First-principles data

Formula & Symmetry & Case & Method & Strain normal to the (001) plane [%] \\
\hline
Hf2Au intermetallic & I4/mmm, #139 & ε_biax = -0.75% in the (001) plane & PBEsol & 0.990 \\